r2SCAN meta-GGA run on TlLa2IO8 (space group C2/m) finished: electron effective mass at 7° from the a axis = 0.35 mₑ, electron effective mass along a direction 7° from the reciprocal axis c* = 0.83 mₑ, electron effective mass m_e* along the b direction = 1.1 mₑ
r²SCAN+rVV10 run on C7H7Cl2N (space group P2_1/c) finished: n(Cl 3p) per atom summed over filled states = 5.2, centroid of the occupied Cl 3p PDOS (E_VBM = 0) = -2.04 eV